DFT results

| Compound | Method | Remark | Work per unit area to separate the interface into two free surfaces [J m⁻²] |
|---|---|---|---|
| film of Pr(0001) on SnS(100) | r²SCAN+rVV10 | this method failed a lab check: work of separation | 1.39 |